Computed values

Task: estimate the B3LYP-D4/C-PCM with no outer waters result for aqueous [Si(C6H5O2)2(OH)2] (tetrahedral, singlet, ligand bound by 2 phenolic O, protonated at phenolic O ×2; ligand, in any protonation state: catecholate).
Answer: shortest bond length from Si to the ligand's phenolic O 1.640 Å, longest bond length from Si to the ligand's phenolic O 1.650 Å and bond length from Si to hydroxide 1.624 Å

Q: What does DD-PBE0 + transition-state theory with r2SCAN prefactors give for V_O defect in amorphous In-Zn oxide, In/Zn = 2/1 (mean across samples) (remark: a learned potential made the glass; not checked against measurements)?
A: The log10 of the defect's diffusivity in cm²/s (at 100 °C, Fermi level at the conduction band minimum, with trapping at charge 0) is -16.0, the log10 of the defect's diffusivity in cm²/s (at 200 °C, Fermi level at the conduction band minimum, with trapping at charge 0) is -12.8, the log10 of the defect's diffusivity in cm²/s (at 300 °C, Fermi level at the conduction band minimum, with trapping at charge 0) is -10.7 and the log10 of the defect's diffusivity in cm²/s (at 400 °C, Fermi level at the conduction band minimum, with trapping at charge 0) is -9.3.

Q: What does r²SCAN give for a (110) slab of NaCl (sodium chloride) (space group #225) (15.8 Å thick slab, relaxed (1×1) surface cell, cleaved between planes 1.98 Å apart, both surfaces terminated by Na and Cl, Na atom 1.90 Å below the topmost atom)?
A: The outward displacement from the bulk site is 0.08 Å, the lateral displacement from the bulk site is 0.00 Å, the Bader charge is 0.87 e and the shortest Na-Cl distance is 2.744 Å.

Q: What does RPBE//rev-vdW-DF2 give for BH3 on O/Mo(110) at an O precoverage of 8.0 atoms/nm² (1.12 nm² surface supercell) (remark: the same calculation in rev-vdW-DF2 missed its lab check on clean surfaces; the layer rearranges into a higher form than its reference, and a lower one may exist)?
A: The adsorption energy (negative if bound) is -1.43 eV and the change in adsorption energy from the clean surface (positive if weaker) is 1.01 eV.

Task: estimate the ωB97M-V/C-PCM//B3LYP-D4 with no outer waters result for the aqueous complexation reaction [TiCl(H2O)5]³⁺ + Cl⁻ = [TiCl2(H2O)4]²⁺ + H2O (remark: the same calculation in ωB97M-V/SMD missed its lab check).
Answer: log10 of the binding constant at 25 °C 20.2

Q: What does r2SCAN+rVV10 give for wurtzite-type Al0.75Sc0.25N with magnesium substituted on 8.33% and zirconium on 8.33% of the cation sites (relaxed lattice parameters and positions (zero stress), one Al28Sc12Zr4Mg4N48 SQS, no configurational averaging)?
A: The effective coordination number of Mg is 3.9, the mean bond length of Mg is 2.073 Å, the effective coordination number of N is 3.7 and the mean bond length of N is 1.959 Å.

Task: estimate the LAK on r2SCAN geometries result for SiGe (F-43m) with Sb on 6.25% of the Ge sites (1.5×10²¹ cm⁻³) (ordered alloy, periodic array of neutral dopants, at the undoped r2SCAN lattice, no spin-orbit coupling) (remark: not checked against measurements).
Answer: dopant scattering potential for electrons (rms matrix element times cell volume, between states 1.13 Å⁻¹ apart and 0.07 eV from the band edge) 55 eV Å³

Q: What does harmonic transition-state theory on rev-vdW-DF2 give for *Ta(NH3)I3 → *Ta(NH2)(HI)I2 on ε-TaN(10-11) (N-terminated) (remark: this method missed its lab check on barriers; only an estimate, as no saddle converged)?
A: The log10 of the forward rate constant in s⁻¹ (200 °C) is -8.4, the log10 of the forward rate constant in s⁻¹ (300 °C) is -4.5, the log10 of the forward rate constant in s⁻¹ (400 °C) is -1.7 and the log10 of the backward rate constant in s⁻¹ (300 °C) is 6.7.

Task: estimate the rev-vdW-DF2//r2SCAN+rVV10 result for the reaction C4H9S* + H2O → BuSH + OH* at a full inhibitor layer of butanethiol (bound by BuSH → C4H9S* + ½ H2; 5.7 per nm²) on bare Ru(0001) (1.57 nm² cell) (remark: r2SCAN+rVV10 missed its lab check on layers' densities and losses).
Answer: reaction energy (from the separated reactants to the adsorbed products) 0.96 eV, reaction energy (from the separated reactants to the separated products) 2.06 eV, reaction energy (from the separated reactants to the separated products, with the surface annealed) 1.43 eV and desorption energy of the gaseous product 1.10 eV

Task: estimate the PBEsol on HSE06 geometries result for a Rh_i center in Si (charge 0, spin 1/2, about C2v symmetry, nucleus: Si with 4 Si at 2.36 to 2.39 Å and 1 Rh at 2.73 Å, 2.73 Å from the atom with the most spin, mean of 4 alike) (remark: not a gapped ground state in this method; sensitive to the k-mesh).
Answer: net spin on the atom (in its Voronoi cell) 0.022 electrons

Q: What does optB88-vdW//r2SCAN+rVV10 give for the reaction O-H* + Ru(tmm)(CO)3 → O-Ru(CO)3(tmm·H)* (Ru(tmm)(CO)3 = tricarbonyl(trimethylenemethane)ruthenium) at a full inhibitor layer of (dimethylamino)trimethylsilane (bound by SiMe3(NMe2) + H* → SiC3H9* + C2H7N; 2.5 per nm²), less one molecule per cell, on amorphous Si2N2O functionalized with NH2 at 1.7/nm², OH at 3.4/nm² and NH at 3.4/nm² (1.18 nm² surface unit cell) (remark: not checked against measurements; its edge-sharing tetrahedra may be unusually reactive; one patch of a glass that a learned potential made; the slab has a lower form)?
A: The transition-state energy (relative to the separated reactants) is 1.46 eV, the activation barrier (from the adsorbed state) is 2.25 eV, the shift of the transition-state energy by the inhibitor (inhibited less uninhibited surface, each at its best site) is 1.35 eV and the reaction energy (from the separated reactants to the adsorbed products) is 0.37 eV.

Task: estimate the r2SCAN+rVV10 on rescaled PBEsol geometries result for the step running along the [001] direction on the (110) facet of MoSi2 (molybdenum silicide) (C11b structure, unreconstructed, one layer high, from the vicinal (310) surface with terraces 4.5 Å wide) (remark: such dipoles came out smaller than the few measured ones).
Answer: step dipole moment per period (positive if it lowers the work function) -0.499 D

Q: What does rev-vdW-DF2 give for a (001) slab of WSi2 (tungsten silicide) (space group #139) (outer planes as cut: W/Si/Si/W at depths of 0.0/1.3/2.6/3.9 Å, axes: 3.2 × 3.2 × 7.9 Å) (remark: not checked against measurements)?
A: The work function is 4.60 eV.
In experiments on WSi2 (I4/mmm), the work function is 4.62 eV.

Q: What does ωB97M-V//ωB97X-D3(BJ) give for gaseous Fe(CO)3(NCMe) (name: (acetonitrile)tricarbonyliron) (remark: a ground state's spin is unsure)?
A: The change in the cation's energy on relaxing from the neutral's geometry is -0.75 eV.

Q: What does r2SCAN+rVV10 give for single sodium atom on free-standing graphene with a four-atom vacancy centred on one C with its three neighbours, its 6 edge atoms each bonded to one H (transition-state structure for through-plane migration across the sheet)?
A: The distance from the sheet's mid-plane is 0.07 Å, the Bader charge of Na is 0.88 e, the Hirshfeld moment of Na is 0.01 μB, the net spin moment is 1 μB, the shortest Na-H distance is 1.98 Å and the shortest Na-C distance is 2.49 Å.

Q: What does HSE06 give for a Pd_Si center in zinc-blende Si0.5Ge0.5 (space group #216) (chemically ordered alloy, total spin moment of 0 μ_B in the 0 charge state and 1 μ_B in the -1 charge state) (remark: the same atoms are lower as another defect; the spin is unsure; such values missed their lab check)?
A: The emission width at 0 K (electron capture at charge 0) is 0.07 eV.

Q: What does r2SCAN + a Boltzmann size-effect model give for Ti2InC (space group P63/mmc) ((10-11) top surface, current along [-12-10], single crystal with fully diffuse surfaces) (remark: not checked against measurements; its bulk resistivity comes from a calculation that missed its lab check)?
A: The thin-film resistivity at 295 K (5 nm thick) is 29.0 μΩ cm, the thin-film resistivity at 295 K (10 nm thick) is 18.7 μΩ cm and the thin-film resistivity at 295 K (20 nm thick) is 13.3 μΩ cm.

Q: What does PBE0-D4//rev-vdW-DF2 give for gaseous Al2(C7H10F6NO2)2(Me)4 in the saturated vapor over solid Al2(C7H10F6NO2)2(Me)4 (C7H10F6NO2 has SMILES COCCNCC([O-])(C(F)(F)F)C(F)(F)F) (molecular solid in P21/c, primitive cell of 2 formula units, assumed to pack like the corresponding indium compound) (remark: the same calculation in rev-vdW-DF2 missed its lab check on differences between like compounds; melting and decomposition are ignored; this method overstates metal-organics' vapor pressures, on average over tenfold)?
A: The mole fraction (at the temperature where the vapor pressure is 1 Torr) is 3.7e-08.

Task: estimate the HSE06 result for O interstitial defect in amorphous InGaZnO4 (site hosting a peroxo group at net defect charge 0, with Ga–O (1.84 Å) and In–O (2.18 Å) bonds to one atom and two Zn–O bonds (1.98, 2.02 Å) to the other) (remark: a learned potential made the glass; not checked against measurements, and a related check on crystals missed; one site in one model).
Answer: transition level above valence band (0/-2) 1.66 eV

Task: estimate the r2SCAN+rVV10 result for titanium-doped ZrO2, monoclinic P21/c polymorph, 6.25% cation-site doping (in-plane lattice fixed to the polar phase's (001) plane at -3% biaxial strain, most stable orientation of this phase, one Zr30Ti2O64 special quasirandom structure) (remark: not checked against measurements).
Answer: energy relative to the polar Pca21 film -32.7 meV per formula unit

Task: estimate the PBE0-D3(BJ)//ωB97X-D3(BJ) result for the reaction SnFI2(g) → SnFI(g) + I(g) (remark: not checked against measurements).
Answer: bond dissociation energy at 0 K 0.96 eV

Q: What does ωB97M-V//ωB97X-D3(BJ) give for gaseous TiCl2(OtBu) (name: (tert-butoxo)dichlorotitanium) (remark: not checked against measurements)?
A: The vertical ionization energy is 8.40 eV, the adiabatic ionization energy is 8.06 eV, the adiabatic electron affinity is 1.38 eV and the anion vertical detachment energy is 1.82 eV.

Q: What does RPBE give for the asymmetric Σ27 35.4° (1 -4 1)/(-11 -4 5) GB in CsCl-type RuAl with Ru on Al sites (lowest-energy configuration found, 7.06 antisites/nm²) (remark: not checked against measurements)?
A: The segregation energy from a substitutional site in bulk RuAl (negative if bound) (mean per antisite atom) is -0.67 eV.

Task: estimate the ωB97X-D3(BJ) result for the product complex of the gas-phase reaction Si(CH3)3(NHSi(CH3)3) + Si(OH)(NH2)3 → Si(CH3)3(OSi(NH2)3) + Si(CH3)3(NH2) (singlet; second reactant: a molecular model of a silanol on nitride; surface modeled: silicon nitride).
Answer: Si-N distance (bond that the reaction breaks) 4.15 Å, Si-N Mayer bond order (bond that the reaction breaks) 0.00, H-O distance (bond that the reaction breaks) 2.18 Å, H-O Mayer bond order (bond that the reaction breaks) 0.03, Si-O distance (bond that the reaction forms) 1.65 Å and Si-O Mayer bond order (bond that the reaction forms) 1.06